DFT results

Compound	System	Method	Remark	¹⁷O C_Q [MHz]	Quadrupolar asymmetry parameter ηQ
amorphous InGaZnO4 generated with a cooling rate of 3 K/ps	O atom (bonded to 2 Ga and 1 Zn; to 2 Ga and 2 Zn without the defect; 2.65 Å from the defect) at an O vacancy holding one H (charge -1; as H on metal; the missing O was bonded to 2 In, 1 Ga and 1 Zn; nearest metals In at 1.3 Å, In at 2.1 Å, Ga at 2.3 Å, Zn at 2.7 Å and Ga at 3.4 Å)	r2SCAN meta-GGA	such values missed their lab check; a learned potential made the glass; metals trap two of the electrons, and in HSE06 such forms are almost never as stable as charge +1	4.68	0.34